crystal & system & method & remark & result \\
\hline
tBuNHNH2 adsorbed on hydroxylated α-Al2O3(0001), with 15.3 bridging OH per nm² & coverage 0.73 per nm², intact & r2SCAN+rVV10 & - & shortest hydrogen bond (O-H···N, from the surface's H to the acceptor) 1.85 Å; largest change in N-H bond length on adsorption 0.013 Å \\
one Ru atom on unsupported monolayer h-BN with a four-atom pore (one B and its three neighbours missing) & where it lands, in a periodic sheet of 68 atoms & HSE06+rVV10 on r2SCAN+rVV10 geometries & - & highest filled level relative to the vacuum (on the atom's side) -5.04 eV; lowest empty level relative to the vacuum (on the atom's side) -2.49 eV \\
gas-phase reaction GeH2(NH3) → GeH2 + NH3 & - & PBE0-D3(BJ) & not checked against measurements & bond dissociation enthalpy at 298 K 99.4 kJ/mol; reaction entropy at 298 K and 1 bar 129 J/(mol K) \\
gaseous WOCl4(NHMe2)⁺ & doublet, in loosely held pieces, cation of: tetrachloro(dimethylamine)oxotungsten & ωB97X-D3(BJ) & - & Hirshfeld spin population on each Cl atom 0.00 \\
gaseous Co(CO)2(NO)(OH2) & name: aquadicarbonyl(nitrosyl)cobalt & PBE0-D3(BJ)//ωB97X-D3(BJ) & not checked against measurements & vertical ionization energy 7.54 eV; adiabatic ionization energy 6.95 eV; adiabatic electron affinity (the anion is in loosely held pieces) 1.60 eV; anion vertical detachment energy (the anion is in loosely held pieces) 2.50 eV \\
amorphous 10:1:1 indium-gallium-zinc oxide & In atom (bonded to 6 O at 2.08 to 2.63 Å), defect-free, quenched sample 2 & r2SCAN with semicore states & such values missed their lab check, which had only other elements; a learned potential made the glass & quadrupole coupling C_Q of ¹¹⁵In -219 MHz \\
O-site vacancy in amorphous quaternary In–Ga–Zn–O, In:Ga:Zn = 1:4:1 & 174-atom sample no. 7 & DD-PBE0 + transition-state theory with r2SCAN prefactors & a learned potential made the glass; not checked against measurements & activation energy of the defect's diffusivity (charge +2, 100 to 400 °C) 1.62 eV; log10 of the diffusivity's Arrhenius prefactor in cm²/s (charge +2, 100 to 400 °C) -2.7 \\
gas-phase reaction MoO2Br2 + Si(OH)(NH2)3 → MoO2(OSi(NH2)3)Br + HBr & second reactant: a molecular model of a silanol on nitride; surface modeled: silicon nitride & ωB97X-D3(BJ) & another of the model's groups binds in the highest saddle, which may lie too low & activation entropy at 298 K and 1 bar (from separated reactants, singlet path) -205.3 J/(mol K); zero-point contribution to the activation enthalpy (from separated reactants, singlet path) -5.4 kJ/mol \\